| crystal | space group | system | theory | remark | result |
|---|---|---|---|---|---|
| α-germanium telluride | R3m, no. 160 | Ge-on-Te antisite defect | r2SCAN+rVV10 with HSE06 band edges | further charges may be stable | ε(0/-) − Ev 0.00 eV; Ec − ε(0/-) 0.72 eV; ε(-/2-) − Ev 0.00 eV; Ec − ε(-/2-) 0.72 eV |
| stannite CuZn2GaSe4 | I-42m | Si on Ga's site, in the growth that favours it most | r2SCAN with HSE06 band edges | - | defect formation enthalpy with the Fermi energy at midgap 0.53 eV |
| (VₓIn₁₋ₓ)₂O₃ (x = 0.875) | C2/c, no. 15 | random solid solution | r2SCAN+U | - | average magnitude of the local V spin moment (atomic spheres) 1.47 μB |
| Fe7Al | I4/mmm | dilute Ga solute | DFT-r2SCAN | it replaces Al | solution energy E_sol at solute saturation -0.02 eV; volume change 0.1 Å³ per solute atom; solute magnetic moment -0.1 μB |